Calculations on interstitial S in the subsurface of Ni/Si-terminated NiSi(111) (axes b < a < c, 1.3 S atoms/nm², most stable site up to 2.15 Å deep) with RPBE on rescaled rev-vdW-DF2 geometries (remark: the same calculation in rev-vdW-DF2 missed its lab check on pure metals; a whole plane shifted sideways, so it may depend on the slab's size; metastable, as a structure with a displaced host atom lies over 1 eV lower) yield a ΔE_abs of S vs. gas-phase H2S − H2 (negative = exothermic) of 3.34 eV and an energy with respect to surface-adsorbed S of 4.26 eV.
Calculations on carbon interstitial in the subsurface region of Ir(100) (1.7 × 10¹⁴ C atoms/cm², most stable position in the 2.15–4.3 Å depth range) with r2SCAN+rVV10 on rescaled rev-vdW-DF2 geometries (remark: the same calculation in rev-vdW-DF2 missed its lab check on pure metals; the real surface reconstructs, unlike this one) yield an energy change on absorbing C from CH4(g) and releasing 2 H2(g) (negative if energetically favourable) of 3.71 eV and an energy with respect to surface-adsorbed C of 2.75 eV.
With BEEF-vdW on rescaled rev-vdW-DF2 geometries, we obtain for interstitial Cl in the subsurface of Al/Rh-terminated RhAl(110) (1.3 × 10¹⁴ Cl atoms/cm², most stable position in the 2.15–4.3 Å depth range) (remark: the same calculation in rev-vdW-DF2 missed its lab check on pure metals) an absorption energy of chlorine with respect to gaseous HCl minus half a molecule of H2 (negative values are exothermic) of 7.13 eV and an energy with respect to surface-adsorbed Cl of 8.20 eV.
Calculations on subsurface interstitial N under the Al/Ir-terminated IrAl(110) surface (2.0 N atoms/nm², most stable site 2.15 to 4.3 Å deep) with r2SCAN+rVV10 on rescaled rev-vdW-DF2 geometries (remark: the same calculation in rev-vdW-DF2 missed its lab check on pure metals; a whole plane shifted sideways, so it may depend on the slab's size) yield a N absorption energy E_abs referenced to gas-phase NH3 − 3/2 H2 (negative values are exothermic) of 4.44 eV and an energy with respect to surface-adsorbed N of 3.27 eV.
Calculations on subsurface N interstitial at the Si-terminated TaSi2(10-12) surface (1.0 × 10¹⁴ N atoms/cm², most stable position in the 2.15–4.3 Å depth range) with r2SCAN+rVV10 on rescaled rev-vdW-DF2 geometries (remark: the same calculation in rev-vdW-DF2 missed its lab check on pure metals) yield a N absorption energy E_abs referenced to gas-phase NH3 − 3/2 H2 (negative values are exothermic) of 2.28 eV and an energy with respect to surface-adsorbed N of 2.72 eV.
With r2SCAN+rVV10 on rescaled rev-vdW-DF2 geometries, we obtain for interstitial O in the subsurface of Al/Sc-terminated Al3Sc(111) (energetically most favourable site up to 2.15 Å into the slab, at 1.1 O atoms per square nanometre) (remark: the same calculation in rev-vdW-DF2 missed its lab check on pure metals) a ΔE_abs of O vs. gas-phase H2O − H2 (negative = exothermic) of -1.10 eV and an energy with respect to surface-adsorbed O of 1.26 eV.
Calculations on carbon interstitial in the subsurface region of Ru(0001) (1.7 × 10¹⁴ C atoms/cm², most stable position in the 2.15–4.3 Å depth range) with r2SCAN+rVV10 on rescaled rev-vdW-DF2 geometries (remark: the same calculation in rev-vdW-DF2 missed its lab check on pure metals) yield an energy change on absorbing C from CH4(g) and releasing 2 H2(g) (negative if energetically favourable) of 3.13 eV and an energy with respect to surface-adsorbed C of 1.90 eV.
With BEEF-vdW on rescaled rev-vdW-DF2 geometries, we obtain for hydrogen interstitial in the subsurface region of Rh(111) (1.8 × 10¹⁴ H atoms/cm², most stable position in the 2.15–4.3 Å depth range) (remark: the same calculation in rev-vdW-DF2 missed its lab check on pure metals) an absorption energy of H relative to ½ H2(g) (negative = exothermic) of 0.48 eV and an energy with respect to surface-adsorbed H of 0.80 eV.
Calculations on interstitial H in the subsurface of Al/Ni-terminated NiAl(110) (energetically most favourable site up to 2.15 Å into the slab, at 1.4 H atoms per square nanometre) with r2SCAN+rVV10 on rescaled rev-vdW-DF2 geometries (remark: the same calculation in rev-vdW-DF2 missed its lab check on pure metals) yield an absorption energy of H relative to ½ H2(g) (negative = exothermic) of 0.57 eV and an energy with respect to surface-adsorbed H of 1.04 eV.
With RPBE on rescaled rev-vdW-DF2 geometries, we obtain for nitrogen interstitial in the subsurface region of Mo(110) (1.8 × 10¹⁴ N atoms/cm², most stable position in the 2.15–4.3 Å depth range) (remark: the same calculation in rev-vdW-DF2 missed its lab check on pure metals) a N absorption energy E_abs referenced to gas-phase NH3 − 3/2 H2 (negative values are exothermic) of 1.64 eV and an energy with respect to surface-adsorbed N of 2.27 eV.
Calculations on subsurface interstitial O under the Ru/Si-terminated CsCl-type RuSi(110) surface (1.4 × 10¹⁴ O atoms/cm², most stable position in the 2.15–4.3 Å depth range) with BEEF-vdW on rescaled rev-vdW-DF2 geometries (remark: the same calculation in rev-vdW-DF2 missed its lab check on pure metals) yield a ΔE_abs of O vs. gas-phase H2O − H2 (negative = exothermic) of 3.64 eV and an energy with respect to surface-adsorbed O of 3.71 eV.
With r2SCAN+rVV10 on rescaled rev-vdW-DF2 geometries, we obtain for subsurface interstitial H under the ferromagnetic Ni(111) surface (2.1 × 10¹⁴ H atoms/cm², most stable position in the 2.15–4.3 Å depth range) (remark: the same calculation in rev-vdW-DF2 missed its lab check on pure metals) an absorption energy of H relative to ½ H2(g) (negative = exothermic) of 0.16 eV and an energy with respect to surface-adsorbed H of 0.75 eV.